Formula, Symmetry, System, Functional, Remark, Result
Ir6Pt4NiPd, P-1, -, HSE06 hybrid DFT, -, density of states N(E) averaged over approximately E_F ± 0.4 eV 0.847 states/eV per atom; alloy formation enthalpy from the C2/m parent compounds Ir3Pt2Ni and Ir3Pt2Pd 1.929 meV atom⁻¹
Sc4Mn4Pb3Si, I4mm, -, r²SCAN+rVV10, -, density of states N(E) averaged over approximately E_F ± 0.4 eV 0.526 states/eV per atom; spin polarization ratio near the Fermi energy -36.30 %; maximum local spin moment 4.000 μB; alloy formation enthalpy from the P4/nmm parent compounds ScMnPb and ScMnSi 43.90 meV atom⁻¹
Cu3In7, Im-3m, "neutral Cu_{In} defect (4-fold site), 40-atom supercell", DFT (PBEsol), -, density of states N(E) averaged over approximately E_F ± 0.4 eV 0.381 states/eV per atom
ordered Sn0.6Si0.4, Cm, "neutral V_{Sn} defect (site 5 of 6), 30-atom supercell", MS1, -, density of states N(E) averaged over approximately E_F ± 0.4 eV 0.232 states/eV per atom
YTe2, P4/nmm, "neutral Te_{Y} defect, 24-atom supercell", SOGGA, doubtful: the cell's symmetry or starting geometry may have kept it from a lower structure, density of states N(E) averaged over approximately E_F ± 0.4 eV 0.329 states/eV per atom
gamma-MoC, P-6m2, "Hf_{Mo} defect, 1 in every 18 substituted", HSEsol, -, density of states N(E) averaged over approximately E_F ± 0.4 eV 0.210 states/eV per atom
La6Rh2CoPt, R3, "neutral H interstitial, 30-atom cell", r2SCAN meta-GGA, -, density of states N(E) averaged over approximately E_F ± 0.4 eV 0.685 states/eV per atom
ScZr4TiSi4, P4/m, "Ni_{Si} defect, 1 in every 16 substituted", DFT-LDA, -, density of states N(E) averaged over approximately E_F ± 0.4 eV 0.881 states/eV per atom
HoNi4Au, F-43m, -, mTASK, "doubtful: the run may have ended in a false, metastable or unconverged electronic or spin state", density of states N(E) averaged over approximately E_F ± 0.4 eV 1.442 states/eV per atom; spin polarization ratio near the Fermi energy -60.21 %; maximum local spin moment 3.768 μB
YPd4P2, C2/m, "Ag_{Pd} defect (site 2 of 2), 1 in every 16 substituted", r2SCAN meta-GGA, -, density of states N(E) averaged over approximately E_F ± 0.4 eV 0.371 states/eV per atom
AuSn4Sb3, Pmn21, "Li_{Sn} defect (site 1 of 3), 1 in every 16 substituted", DFT (PBEsol), -, density of states N(E) averaged over approximately E_F ± 0.4 eV 0.229 states/eV per atom
Au3Cu13, Amm2, "neutral B_{i} defect, 32-atom supercell", DFT (PBEsol), -, density of states N(E) averaged over approximately E_F ± 0.4 eV 0.297 states/eV per atom
LaYPd6, P4/mmm, -, r2SCAN meta-GGA, -, density of states N(E) averaged over approximately E_F ± 0.4 eV 0.353 states/eV per atom
La5TlSe3S, Cm, -, SOGGA, -, density of states N(E) averaged over approximately E_F ± 0.4 eV 0.496 states/eV per atom; alloy formation enthalpy from the I4/m parent compounds La5TlSe4 and La5TlS4 4.191 meV atom⁻¹
In2BiSe4, Imma, "Ge_{In} defect (6-fold site), 1 in every 8 substituted", r2SCAN meta-GGA, -, density of states N(E) averaged over approximately E_F ± 0.4 eV 0.210 states/eV per atom
La2Ni3Pd2Au2, Fmm2, -, r2SCAN meta-GGA, -, density of states N(E) averaged over approximately E_F ± 0.4 eV 0.596 states/eV per atom
Ti2TaMo2, R-3m, "neutral Ta_{Ti} defect, 35-atom supercell", DFT (PBEsol), -, density of states N(E) averaged over approximately E_F ± 0.4 eV 1.105 states/eV per atom
A15 V3Pt, Pm-3n, "W_{Pt} defect, 1 in every 8 substituted", r2SCAN meta-GGA, -, density of states N(E) averaged over approximately E_F ± 0.4 eV 1.026 states/eV per atom
Co9B2Ge4, I-42m, "neutral B_{i} defect, 30-atom supercell", r2SCAN meta-GGA, -, density of states N(E) averaged over approximately E_F ± 0.4 eV 0.426 states/eV per atom; spin polarization ratio near the Fermi energy -20.50 %; net spin magnetization integrated over the cell 14.27 μB; maximum local spin moment 1.076 μB
Mg3Sc4Hf, P4/mmm, "neutral Sc-on-Mg antisite (site 1 of 2), 32-atom cell", r²SCAN-L, -, density of states N(E) averaged over approximately E_F ± 0.4 eV 1.155 states/eV per atom
WSTe, F-43m, "Cl_{S} defect, 1 in every 16 substituted", DFT-LDA, "doubtful: the cells may differ in a second way, such as a distortion that only some of them made, so their differences needn't come from the stated change", density of states N(E) averaged over approximately E_F ± 0.4 eV 0.645 states/eV per atom
Ta3V8Au, P3m1, "Sc_{Ta} defect (next to 3 Au, 1 Ta and 12 V), 16.7% Sc doping", r2SCAN meta-GGA, -, density of states N(E) averaged over approximately E_F ± 0.4 eV 0.958 states/eV per atom
Sc4GeS2, P21/m, "Pb substituting for Ge, 1 in 4", r2SCAN meta-GGA, -, density of states N(E) averaged over approximately E_F ± 0.4 eV 0.608 states/eV per atom
Li2WF6, P-31m, -, r2SCAN meta-GGA, "doubtful: the average over energy may be far from the value at the Fermi level itself, and can even change the other way", density of states N(E) averaged over approximately E_F ± 0.4 eV 0.896 states/eV per atom
ZrSi2, C2/c, "In substituting for Zr, 1 in 10", r²SCAN+SOC, -, density of states N(E) averaged over approximately E_F ± 0.4 eV 0.278 states/eV per atom
Ca2Rh, I4/mcm, -, r2SCAN meta-GGA, -, density of states N(E) averaged over approximately E_F ± 0.4 eV 0.543 states/eV per atom
BaTi4O6, P4/mmm, "neutral V_{O} defect (4-fold site), 33-atom supercell", HSEsol, -, density of states N(E) averaged over approximately E_F ± 0.4 eV 0.341 states/eV per atom
Sc6S2Se, C2/m, -, DFT (PBEsol), -, density of states N(E) averaged over approximately E_F ± 0.4 eV 0.971 states/eV per atom
WCr2, Fd-3m, "neutral Cr_{W} defect, 24-atom supercell", DFT (PBEsol), -, density of states N(E) averaged over approximately E_F ± 0.4 eV 1.275 states/eV per atom; spin polarization ratio near the Fermi energy 1.23 %; net spin magnetization integrated over the cell 3.03 μB; maximum local spin moment 1.887 μB
HfTaPd6, P63/mmc, "neutral Pd_{Ta} defect, 48-atom supercell", r²SCAN+D3(BJ)-ATM, -, density of states N(E) averaged over approximately E_F ± 0.4 eV 0.261 states/eV per atom
AlB2-type MgB2, -, -, PBEsol+D3(BJ), -, density of states N(E) averaged over approximately E_F ± 0.4 eV 0.225 states/eV per atom
GeNb2SiSb2, P-4m2, "neutral Nb-on-Sb antisite, 24-atom cell", DFT (PBEsol), -, density of states N(E) averaged over approximately E_F ± 0.4 eV 0.335 states/eV per atom